Computed values

* NbBr4(ads) → NbBr3(ads) + Br(ads) on Si-terminated NbSi2(10-12): rev-vdW-DF2 dTS(Nb-Br), breaking bond 3.33 Å, magnitude of the TS imaginary frequency with the slab atoms held fixed 71 cm⁻¹, net adsorbate charge at the transition state from Bader analysis -1.05 e, ZPE difference between transition state and initial state -0.01 eV